Computed values

## monoclinic HfO₂ (P2₁/c), (Sn_{Hf}–N_{O}) defect complex, charge +2, spin 1/2, on the O site with 3 Hf at a mean 2.08 Å, about C1 symmetry, nucleus: O with 3 Hf at 2.05 to 2.11 Å, 2.71 Å from the atom with the most spin
HSE06 hybrid DFT results
isotropic ¹⁷O hyperfine constant A_iso: -8.70 MHz
electron–nuclear dipolar coupling constant T for ¹⁷O (A∥ = A_iso + 2T): -4.74 MHz
¹⁷O quadrupolar coupling constant C_Q: -0.91 MHz
EFG asymmetry parameter η: 0.50
atomic spin population (Voronoi partitioning): 0.026 electrons
net s-electron spin within the atom's projector augmented-wave sphere: 0.001 electrons

## HfSiO4 (I41/amd), P on Si's site next to P on Si's site, charge +1, spin 1/2, about C1 symmetry, nucleus: O with 1 P at 1.60 Å and 2 Hf at 2.23 to 2.29 Å, 1.6 Å from the atom with the most spin
PBEsol on HSE06 geometries results
remark: this charge is never the stable one
isotropic ¹⁷O hyperfine constant A_iso: -21.8 MHz
electron–nuclear dipolar coupling constant T for ¹⁷O (A∥ = A_iso + 2T): -4.48 MHz
¹⁷O quadrupolar coupling constant C_Q: -5.48 MHz
atomic spin population (Voronoi partitioning): 0.030 electrons

## β-Ga₂O₃ (C2/m), (Fe_{Ga}–Ca_{Ga}) defect complex, charge +1, spin 3/2, on the Ga site with 6 O at a mean 2.00 Å and the Ga site with 6 O at a mean 2.00 Å, about C1 symmetry, nucleus: O with 1 Fe at 1.91 Å and 3 Ga at 1.91 to 2.25 Å, 1.91 Å from the atom with the most spin
r2SCAN on HSE06 geometries results
remark: the ground state is unsure; in a test radical the isotropic part was over 25% off the all-electron value
isotropic ¹⁷O hyperfine constant A_iso: -1.28 MHz
electron–nuclear dipolar coupling constant T for ¹⁷O (A∥ = A_iso + 2T): 3.37 MHz

## MgO (Fm-3m), (Sc_{Mg}–F_{O}) defect complex, charge 0, spin 1, about Cs symmetry, nucleus: O with 6 Mg at 2.10 to 2.14 Å, 3.59 Å from the atom with the most spin, mean of 2 alike
DD-PBE0 on HSE06 geometries results
remark: the ground state is unsure
isotropic ¹⁷O hyperfine constant A_iso: -16.9 MHz
electron–nuclear dipolar coupling constant T for ¹⁷O (A∥ = A_iso + 2T): -1.06 MHz
¹⁷O quadrupolar coupling constant C_Q: 0.28 MHz
atomic spin population (Voronoi partitioning): 0.020 electrons

## ordered Hf₀.₅Zr₀.₅O₂ (Pc), (V_{O}–Mg_{Hf}) defect complex, polar orthorhombic phase, Hf and Zr in alternate (001) planes, charge +1, spin 1/2, on the O site with 2 Hf and 1 Zr at a mean 2.11 Å, about C1 symmetry, nucleus: O with 2 Hf at 2.15 to 2.22 Å and 2 Zr at 2.20 to 2.22 Å, 2.73 Å from the atom with the most spin
DD-PBE0 on HSE06 geometries results
remark: this charge is never the stable one
isotropic ¹⁷O hyperfine constant A_iso: -2.44 MHz
electron–nuclear dipolar coupling constant T for ¹⁷O (A∥ = A_iso + 2T): -3.89 MHz
¹⁷O quadrupolar coupling constant C_Q: -1.63 MHz
atomic spin population (Voronoi partitioning): 0.019 electrons

## tetragonal SrTiO₃ (I4/mcm), point defect Mn_{Ti}, charge -1, spin 2, about C1 symmetry, nucleus: O with 1 Mn at 1.92 Å, 1 Ti at 1.96 Å and 4 Sr at 2.70 to 2.79 Å, 1.92 Å from the atom with the most spin
r2SCAN on HSE06 geometries results
remark: some of the distortion may be the host's own; in a test radical the isotropic part was over 25% off the all-electron value
isotropic ¹⁷O hyperfine constant A_iso: -1.28 MHz
electron–nuclear dipolar coupling constant T for ¹⁷O (A∥ = A_iso + 2T): 1.75 MHz

## tetragonal GeO₂, point defect Os_{Ge}, charge 0, spin 1, about D2h symmetry, nucleus: O with 3 Ge at 1.88 to 1.91 Å, 3.93 Å from the atom with the most spin, mean of 8 alike
r2SCAN on HSE06 geometries results
remark: in a test radical the isotropic part was over 25% off the all-electron value
isotropic ¹⁷O hyperfine constant A_iso: -1.53 MHz
electron–nuclear dipolar coupling constant T for ¹⁷O (A∥ = A_iso + 2T): -0.40 MHz

## cubic Y₂O₃ (Ia-3), point defect Bi_{Y}, charge -1, spin 1/2, on the Y site with 6 O at a mean 2.28 Å, about C3 symmetry, nucleus: O with 4 Y at 2.25 to 2.32 Å, 5.69 Å from the atom with the most spin, mean of 3 alike
r2SCAN on HSE06 geometries results
remark: this charge is never the stable one; in a test radical the isotropic part was over 25% off the all-electron value
isotropic ¹⁷O hyperfine constant A_iso: -1.45 MHz
electron–nuclear dipolar coupling constant T for ¹⁷O (A∥ = A_iso + 2T): -0.33 MHz

## InGaZnO₄ (P2/m), (Fᵢ–Li_{Zn}) defect complex, Ga and Zn ordered in rows, charge +1, spin 3/2, about C1 symmetry, nucleus: O with 2 Ga at 1.85 to 2.10 Å, 3.9 Å from the atom with the most spin
DD-PBE0 on HSE06 geometries results
isotropic ¹⁷O hyperfine constant A_iso: -15.9 MHz
electron–nuclear dipolar coupling constant T for ¹⁷O (A∥ = A_iso + 2T): -32.6 MHz
¹⁷O quadrupolar coupling constant C_Q: -9.43 MHz
atomic spin population (Voronoi partitioning): 0.615 electrons

## monoclinic ZrO₂ (P2₁/c), (Nb_{Zr}–N_{O}) defect complex, charge +1, spin 1/2, on the O site with 3 Zr at a mean 2.09 Å, about C1 symmetry, nucleus: O with 3 Zr at 2.03 to 2.18 Å, 2.81 Å from the atom with the most spin
HSE06 hybrid DFT results
remark: this charge is never the stable one
isotropic ¹⁷O hyperfine constant A_iso: -9.03 MHz
electron–nuclear dipolar coupling constant T for ¹⁷O (A∥ = A_iso + 2T): -4.86 MHz
¹⁷O quadrupolar coupling constant C_Q: -0.80 MHz
EFG asymmetry parameter η: 0.89
atomic spin population (Voronoi partitioning): 0.028 electrons
net s-electron spin within the atom's projector augmented-wave sphere: 0.001 electrons

## alpha-quartz SiO₂ (P3₂21), (Cuᵢ–Ga_{Si}) defect complex, charge +1, spin 1/2, about C1 symmetry, nucleus: O with 1 Si at 1.64 Å, 1 Ga at 1.90 Å and 1 Cu at 1.97 Å, 1.97 Å from the atom with the most spin
HSE06 hybrid DFT results
isotropic ¹⁷O hyperfine constant A_iso: -47.5 MHz
electron–nuclear dipolar coupling constant T for ¹⁷O (A∥ = A_iso + 2T): -14.0 MHz
¹⁷O quadrupolar coupling constant C_Q: 5.14 MHz
EFG asymmetry parameter η: 0.29
atomic spin population (Voronoi partitioning): 0.076 electrons
net s-electron spin within the atom's projector augmented-wave sphere: 0.006 electrons

## alpha-Al2O3 (R-3c), interstitial Ir, charge 0, spin 1/2, about C1 symmetry, nucleus: O with 3 Al at 1.81 to 1.98 Å and 1 Ir at 2.05 Å, 2.05 Å from the atom with the most spin
DD-PBE0 on HSE06 geometries results
remark: this charge is never the stable one
isotropic ¹⁷O hyperfine constant A_iso: -27.4 MHz
electron–nuclear dipolar coupling constant T for ¹⁷O (A∥ = A_iso + 2T): -9.77 MHz
¹⁷O quadrupolar coupling constant C_Q: 2.68 MHz
atomic spin population (Voronoi partitioning): 0.059 electrons

## A-La₂O₃, (Oᵢ–Oᵢ) defect complex, charge -1, spin 1/2, about C1 symmetry, nucleus: O with 4 La at 2.34 to 2.42 Å and 1 O at 2.49 Å, 2.49 Å from the atom with the most spin
PBEsol on HSE06 geometries results
remark: this charge is never the stable one
isotropic ¹⁷O hyperfine constant A_iso: -13.6 MHz
electron–nuclear dipolar coupling constant T for ¹⁷O (A∥ = A_iso + 2T): -20.1 MHz
¹⁷O quadrupolar coupling constant C_Q: -0.95 MHz
atomic spin population (Voronoi partitioning): 0.126 electrons

## rutile SnO₂, point defect Zn_{Sn}, charge +1, spin 3/2, about Cs symmetry, nucleus: O with 2 Sn at 2.15 to 2.16 Å and 1 Zn at 2.36 Å, with the most spin, mean of 2 alike
HSE06 hybrid DFT results
remark: a lower, rearranged state exists
isotropic ¹⁷O hyperfine constant A_iso: -16.5 MHz
electron–nuclear dipolar coupling constant T for ¹⁷O (A∥ = A_iso + 2T): -44.9 MHz
¹⁷O quadrupolar coupling constant C_Q: -14.3 MHz
EFG asymmetry parameter η: 0.39
atomic spin population (Voronoi partitioning): 0.932 electrons
net s-electron spin within the atom's projector augmented-wave sphere: 0.013 electrons